Calculated properties

[PET-OMAD-S (machine-learned potential)] trigonal Al3 Hf4 In3 Os2 [P-3m1, no. 164], 2 + 2 superlattice: compression modulus = 141 GPa
[PET-OMat-S (machine-learned potential)] orthorhombic ordered NbSe0.5S0.5 [Pmm2, no. 25], 1 + 1 superlattice: compression modulus = 140 GPa
[SevenNet-0 (machine-learned potential)] cubic Co4 Nb1 Ti1 [F-43m, no. 216], 1 + 1 superlattice: compression modulus = 196 GPa
[GGA-PBEsol] trigonal Ca2 Cu1 Ni3 Si2 [P3m1, no. 156]: compression modulus = 84 GPa
[GGA-PBEsol] TlAgS [P4/nmm]: compression modulus = 37 GPa
[GGA-PBEsol] tetragonal Cr8 Hf2 Nb1 Ta1 [P-4m2, no. 115], 1 + 1 superlattice: compression modulus = 230 GPa
[PET-OMAD-S (machine-learned potential)] triclinic Cu1 Ge1 Li1 Se3 [P1, no. 1], 1 + 1 superlattice: compression modulus = 47 GPa
[PET-OMat-S (machine-learned potential)] HfCoPdIn [P4/nmm]: compression modulus = 146 GPa
[PET-OMAD-S (machine-learned potential)] monoclinic Nb5 Ru1 [C2/m, no. 12]: compression modulus = 176 GPa
[HSE12s] FrZnAs [P-6m2]: compression modulus = 31 GPa
[SevenNet-0 (machine-learned potential)] tetragonal As1 Ga2 In2 P2 Sb1 [P-4, no. 81], 2 + 2 superlattice: compression modulus = 50 GPa
[EAM (force field)] hexagonal Co1 Ni1 Pt1 [P-6m2, no. 187]: compression modulus = 236 GPa
[MACE-MPA-0 (machine-learned potential)] monoclinic B1 C1 Y10 [P2_1/m, no. 11], 2 + 2 superlattice: compression modulus = 44 GPa
[rev-vdW-DF2] orthorhombic Se2 Si1 [Ibam, no. 72]: compression modulus = 15 GPa
[GGA-PBEsol] tetragonal Fe3 Ni1 Pt4 [I4/mmm, no. 139]: compression modulus = 236 GPa
[PET-OMat-S (machine-learned potential)] orthorhombic C1 Co1 Fe1 [P2_12_12, no. 18], 2 + 2 superlattice: compression modulus = 227 GPa
[SevenNet-0 (machine-learned potential)] MnIr2Co [P4/mmm]: compression modulus = 231 GPa
[MACE-MPA-0 (machine-learned potential)] tetragonal Au1 Cu1 Ga2 Ta8 [P42_12, no. 90], 2 + 2 superlattice: compression modulus = 207 GPa
[PET-OMat-S (machine-learned potential)] orthorhombic Co1 Hf2 Ni1 [Amm2, no. 38]: compression modulus = 152 GPa
[PET-OMat-S (machine-learned potential)] orthorhombic Fe2 Ni5 Pd5 [Pmma, no. 51], 2 + 2 superlattice: compression modulus = 145 GPa
[SevenNet-0 (machine-learned potential)] orthorhombic Co3 Ir2 Ni3 [Pmm2, no. 25], 1 + 1 superlattice: compression modulus = 190 GPa
[MACE-MPA-0 (machine-learned potential)] tetragonal In4 Pt1 Rh1 [P4/mmm, no. 123], 1 + 1 superlattice: compression modulus = 79 GPa
[EAM (force field)] monoclinic Al2 Co1 Ni3 [Cm, no. 8] (remark: doubtful: it relaxed to a cell whose proportions differ from the given one's by over 8%): compression modulus = 83 GPa
[PET-OMat-S (machine-learned potential)] Pt2Mo-type MoNi2: compression modulus = 221 GPa